Computed values

SevenNet-l3i5 (machine-learned potential) gives AgCu5Pt2 in Cmmm, #65 (-0.75% biaxial strain in the (010) plane) an average volume per atom of 13.6 Å^3/atom.
GGA-PBE gives Al8C3Sn3 in C2/m (at 2.5 GPa) an average volume per atom of 17.4 Å^3/atom.
PET-OMat-S (machine-learned potential) gives CuVSSe in Pmm2 (+1% biaxial strain in the (001) plane) an average volume per atom of 20.5 Å^3/atom.
rigid-ion Morse (force field) gives ordered Ge0.5Si0.5O2 in Cmmm, #65 (-1.2% uniaxial strain along [100]) an average volume per atom of 8.8 Å^3/atom.